First-principles data

Formula, Case, Functional, Remark, Result
GaN (P63mc) with Sn on 2.78% of the Ga sites (1.2×10²¹ cm⁻³), "periodic array of neutral dopants, at the undoped r2SCAN lattice, no spin-orbit coupling", r2SCAN, the same calculation in HSE06 missed its lab check, "calculated energy gap change due to doping, between the band edges of host character -0.122 eV"
clean C54 TiSi2(001) surface, "C atom (bonded to 2 H, C and Ga, and to Ti of the surface) of intact adsorbed GaEt3, coverage 0.64 per nm²", r²SCAN ΔSCF on r²SCAN+rVV10 geometries, "its lab check passed, but had no case like this; the thin slab distorts; the surface is metastable, as it has a lower form; at best metastable, as a reacted form is lower", "C 1s BE (vs. E_F, one-point calibration to experiment) 284.11 eV"